hybrid DFT (HSE06) gives RbTl4Br5 (P4/mmm) a theoretical band-gap energy of 2.89 eV.